compound	symmetry	system	functional	remark	result	experimental value
niobium digermanide	I4/mmm	at 3 GPa	GGA-PBEsol	-	volume 15.7 Å³/atom	-
GeBi4Te7	P-3m1	+1.5% biaxial strain in the (0001) plane	GFN1-xTB (tight binding)	-	energy relative to the unstrained cell 1.973 meV/atom; mean in-plane stress, positive in tension 0.720 GPa	-
Nb2V2GeSi	P4mm	-	SevenNet-l3i5 (machine-learned potential)	-	lowest optical phonon at the zone centre (negative if imaginary) 102.3 cm⁻¹	-
Fe4MgPb	P-6m2	at 10 GPa	EAM (force field)	-	volume 15.4 Å³/atom	-
A15 V3Ga	Pm-3n	+2.25% shear strain between [110] and [001]	LDA	-	density of states within about 0.2 eV of the Fermi level 1.804 states/eV per atom	-
Hg2SeTe	P3m1	on the lattice of Cd2SeTe	PET-OMat-S (machine-learned potential)	without LO-TO splitting	top optical phonon 154 cm-1	-
Ni3B	Pnma	at 3 GPa	WC	-	density of states within about 0.4 eV of the Fermi level 0.883 states/eV per atom	-
Ta3VS10	P-4	-	PET-MAD-S 1.6 (machine-learned potential)	-	elastic constant C44 24.37 GPa; Poisson's ratio (Hill average) 0.217; longitudinal speed of sound in a polycrystal 3.579 km/s; transverse speed of sound in a polycrystal 2.151 km/s; elastic Debye temperature 249.1 K	-
MgSiO3	Pbcn	-2.4% biaxial strain in the (001) plane	LDA	-	theoretical smallest direct gap 4.982 eV	unstrained MgSiO3 (enstatite, Pbca): band gap 8.8 eV (300 K, normal-incidence specular reflectance)
MgGeSi2N4	I-4	-	vdW-DF	-	energy of formation -0.75 eV/atom	-
CdGeS2	I4/mcm	-	rev-vdW-DF2	-	volume 25.9 Å³/atom	-
InGaZnO4	R3m	+1% uniaxial strain along [11-20]	GGA-PBE	-	energy relative to the unstrained cell 0.512 meV/atom; uniaxial stress, positive in tension 1.450 GPa	-
hexagonal InGaO3	-	-	GGA-PBEsol	without LO-TO splitting	top optical phonon 648 cm-1	-
tungsten sulfide selenide	Cm	-	PBE+D3(BJ)	-	shortest distance from S to its first shell of neighbours 2.401 Å; longest distance from S to its first shell of neighbours 2.409 Å	-
Fe2Si3	P-4c2	+0.75% biaxial strain in the (001) plane	PET-OMAD-S (machine-learned potential)	-	volume 11.8 Å³/atom	-
Ru3Ga4	C2/m	+1% biaxial strain in the (100) plane, other dimensions held	revPBE	-	density of states within about 0.2 eV of the Fermi level 0.768 states/eV per atom	-